formula  symmetry  case  theory  remark  formation energy E$_{f}$ [eV]  experimental value
ordered Hf$_{0.5}$Ti$_{0.5}$N  No. 5  neutral missing Hf atom ($\mathrm{v_{Hf}}$) (site 3 of 3), 36-atom cell, μ$_{i}$ = μ$_{i}$(pure element)  r²SCAN  doubtful  2.1  -
CuPt-type In$_{0.5}$Ga$_{0.5}$As  -  neutral antisite In on the Ga sublattice ($\mathrm{In_{Ga}}$), 28-atom cell, μ$_{i}$ = μ$_{i}$(pure element)  LDA  doubtful: it includes the strain energy of another functional's geometry  0.0  -
silver  No. 225  neutral monovacancy ($\mathrm{v_{Ag}}$), 27-atom cell, μ$_{i}$ = μ$_{i}$(pure element)  GGA-PBE  -  0.9  Ag (Fm-3m): vacancy formation energy 1.13 eV (best value from quenching and positron annihilation)
Si5C4Ge  I-4  neutral Ge vacancy, 40-atom cell, from the pure elements  PET-MAD-S 1.6 (machine-learned potential)  -  2.5  -
ordered Hf$_{0.875}$Zr$_{0.125}$C  No. 123  neutral N at an interstitial site ($\mathrm{N_{i}}$), 32-atom cell, μ$_{i}$ = μ$_{i}$(pure element)  GGA-PBE  doubtful  3.0  -
delta-MoN  P63mc  neutral B interstitial, 32-atom cell, Mo-rich  rev-vdW-DF2  doubtful: it includes the strain energy of another functional's geometry  3.6  -
beta-germanium nitride  No. 176  neutral missing N atom ($\mathrm{v_{N}}$) (site 2 of 2), 28-atom host supercell, N-rich regime  GGA-PBE  doubtful: it includes the strain energy of another functional's geometry  2.1  -
lanthanum aluminum silicide LaAlSi  No. 109  neutral missing Al atom ($\mathrm{v_{Al}}$), 30-atom cell, μ$_{i}$ = μ$_{i}$(pure element)  PET-OMAD-S (machine-learned potential)  -  0.5  -